First-principles data

Q: What does r²SCAN on HSE06 geometries give for Bi on Si's site next to a vacancy of Si in diamond cubic Si (Fd-3m) (charge 0, spin 1/2, about Cs symmetry, nucleus: Si with 3 Si at 2.34 to 2.35 Å and 1 Bi at 2.71 Å, 4.57 Å from the atom with the most spin) (remark: the ground state is unsure; may be spin-contaminated)?
A: The spin density integrated over the atom's Voronoi cell is -0.077 electrons.